{"formula": "low-density non-crystalline InGaZnO4 (mass density 4.75 g/cm³)", "case": "O atom (bonded to 4 Zn; 2.94 Å from the defect) at an O vacancy (charge +2; the missing O was bonded to 1 In, 1 Ga and 1 Zn; nearest metals Zn at 2.0 Å, In at 2.3 Å, Ga at 2.9 Å, Zn at 3.2 Å and Ga at 3.3 Å)", "xc": "DFT (r2SCAN)", "remark": "such values missed their lab check; a learned potential made the glass", "quadrupole coupling C_Q of ¹⁷O [MHz]": 2.66, "field-gradient asymmetry η": 0.51}